crystal; space group; system; theory; remark; result
nickel monosilicide; Pnma, orthorhombic; randomly distributed Nb_Ni substitutional defects, 6% of Ni sites, equivalent to 3.1 per 100 total lattice sites, no thermal vibrations, isotropic average; r2SCAN + Kubo-Greenwood on PBEsol geometries; -; "ρ0 95.9 μΩ·cm; residual electrical resistivity normalized by defect concentration 31 μΩ cm per % of sites"
non-crystalline Ru35Nb65; -; melt-and-quench structure, atoms held fixed; PBEsol + Kubo-Greenwood; "the same calculation in r2SCAN missed its lab check on glasses; not fully relaxed; a learned potential made the glass"; zero-temperature resistivity 105 μΩ·cm
nickel monoaluminide; Pm-3m, cubic; randomly distributed Zr_Al substitutional defects, 12% of Al sites, equivalent to 6.1 per 100 total lattice sites, no thermal vibrations, isotropic average; r2SCAN + Kubo-Greenwood on PBEsol geometries; -; "ρ0 48.6 μΩ·cm; residual electrical resistivity normalized by defect concentration 7.9 μΩ cm per % of sites"
wolfram; Im-3m, cubic; randomly distributed Cl_W substitutional defects, N_defects/N_sites = 6.0/100, static ions, directional average; PBEsol + Kubo-Greenwood; "spin-orbit coupling, which is left out, would probably raise it; many defects may have changed form on relaxing"; "ρ0 66.0 μΩ·cm; residual electrical resistivity normalized by defect concentration 11 μΩ cm per % of sites"
scandium trialuminide; Pm-3m, cubic; randomly distributed Ag_Al substitutional defects, 4% of Al sites, equivalent to 2.9 per 100 total lattice sites, no thermal vibrations, isotropic average; r2SCAN + Kubo-Greenwood on PBEsol geometries; -; "ρ0 15.1 μΩ·cm; residual electrical resistivity normalized by defect concentration 5.2 μΩ cm per % of sites"
RuAl; Pm-3m; randomly placed P atoms on Al sites, 11.8 per 100 lattice sites, or 24% of the Al sites, atoms at rest, averaged over directions; PBEsol + Kubo-Greenwood; -; "ρ0 20.2 μΩ·cm; residual electrical resistivity normalized by defect concentration 1.7 μΩ cm per % of sites"
IrAl; Pm-3m, cubic; randomly distributed Ti_Al substitutional defects, 12% of Al sites, equivalent to 6.1 per 100 total lattice sites, no thermal vibrations, isotropic average; PBEsol + Kubo-Greenwood; "over 15% unsure, as the sampled cells differ; spin-orbit coupling, which is left out, would probably raise it; a cell changed shape, which a film might not allow"; "ρ0 71.5 μΩ·cm; residual electrical resistivity normalized by defect concentration 12 μΩ cm per % of sites"
titanium(III) nitride; Fm-3m, cubic; randomly distributed F_N substitutional defects, 24% of N sites, equivalent to 12.0 per 100 total lattice sites, no thermal vibrations, isotropic average; PBEsol + Kubo-Greenwood; -; "ρ0 110 μΩ·cm; residual electrical resistivity normalized by defect concentration 9.2 μΩ cm per % of sites"